DFT results

r2SCAN+U run on PdCoSr2O5 (Cmc21) finished: bulk over shear modulus = 1.67, longitudinal sound speed = 4.88 km/s, transverse sound speed = 2.81 km/s, mean sound speed = 3.12 km/s, Debye temperature = 396 K, minimum lattice thermal conductivity = 1.1 W/(m K)